Pd5SbAs (space group P4/mmm, #123) by r2SCAN meta-GGA => As 4s PDOS per atom integrated over occupied states 1.6, occupied As 4s band centre relative to E_F -12.55 eV, As 4p PDOS per atom integrated over occupied states 3.5, occupied As 4p band centre relative to E_F -5.13 eV
C16H32O4 (space group P-1, #2) by r2SCAN+rVV10 => 11 component of the elastic stiffness tensor in Voigt notation 16.7 GPa, 12 component of the elastic stiffness tensor in Voigt notation 6.7 GPa, 13 component of the elastic stiffness tensor in Voigt notation 7.0 GPa, 22 component of the elastic stiffness tensor in Voigt notation 27.0 GPa, 23 component of the elastic stiffness tensor in Voigt notation 7.1 GPa, 33 component of the elastic stiffness tensor in Voigt notation 20.3 GPa